InGa3N4 (P3m1, #156) by r2SCAN -> volume 12.4 Å³ per atom